DFT results

Pb₆S₂SeTe₃ (C2), neutral Te self-interstitial (Teᵢ), periodic cell with 36 atoms | hybrid DFT (HSE06) | maximum change in position of a host atom: 1.134 angstrom
Cs₂KRbTeSe₅ (Cm) | DFT-PBEsol (remark: doubtful) | hole conductivity effective mass (directional harmonic mean): 1.228 m₀
Ti₂NiZn₅ (I4/mmm), (100)-oriented surface, thickness t = 7.7 Å | hybrid DFT (HSE06) (remark: doubtful) | work function: 3.96 eV
TiAl8 (I4/mmm) | SevenNet-l3i5 (machine-learned potential) | volume per atom: 16.1 Å³ per atom